| Crystal | Symmetry | Case | Method | Remark | Result |
|---|---|---|---|---|---|
| Pb2HgSe3 | Immm | - | DFT-r2SCAN | - | density of states N(E) averaged over approximately E_F ± 0.2 eV 0.083 states/eV per atom |
| Co4IrAl5 | P4/mmm | - | DFT (LDA) | doubtful | density of states N(E) averaged over approximately E_F ± 0.2 eV 0.467 states/eV per atom; highest spin magnetic moment among all atomic sites 0.000 μ_B |
| CuHgGe2P3As | P1 | - | DFT-r2SCAN | - | density of states N(E) averaged over approximately E_F ± 0.2 eV 0.462 states/eV per atom |
| HfZrTaS6 | R3 | - | r²SCAN+D3(BJ) | - | density of states N(E) averaged over approximately E_F ± 0.2 eV 0.393 states/eV per atom |
| NiPtGe2 | P21/m | on the lattice of CoNiGe2 | HISS+SOC | - | density of states N(E) averaged over approximately E_F ± 0.2 eV 0.172 states/eV per atom |
| TaNbPd6 | P-6m2 | -2% equibiaxial strain in (11-20) | r²SCAN+SOC | - | density of states N(E) averaged over approximately E_F ± 0.2 eV 0.515 states/eV per atom |
| PtIrGeSi | Pm | -0.75% biaxial strain in the (010) plane | DFT-r2SCAN | - | density of states N(E) averaged over approximately E_F ± 0.2 eV 0.135 states/eV per atom; strain energy 1.931 meV atom⁻¹; mean biaxial stress (tension positive) -2.655 GPa |
| IrCo2Cu2Al | Imm2 | - | HSEsol | - | density of states N(E) averaged over approximately E_F ± 0.2 eV 0.302 states/eV per atom; spin polarization near the Fermi level -14.01 %; highest spin magnetic moment among all atomic sites 2.176 μ_B |
| Y2Co5As2 | P4/mmm | - | DFT-HSE06 | - | density of states N(E) averaged over approximately E_F ± 0.2 eV 0.226 states/eV per atom; spin polarization near the Fermi level -1.47 %; highest spin magnetic moment among all atomic sites 1.883 μ_B |
| NbNi2Al | P4/mmm | - | AM05 | - | density of states N(E) averaged over approximately E_F ± 0.2 eV 0.680 states/eV per atom |
| TiMo2S6 | Cm | +1% equibiaxial strain in (100) | rev-vdW-DF2 | - | density of states N(E) averaged over approximately E_F ± 0.2 eV 0.410 states/eV per atom; strain energy 1.185 meV atom⁻¹; mean biaxial stress (tension positive) 1.139 GPa |
| TaRh3 | P6_3/mmc | using the TaCo3 cell parameters | SG4 | - | density of states N(E) averaged over approximately E_F ± 0.2 eV 0.450 states/eV per atom |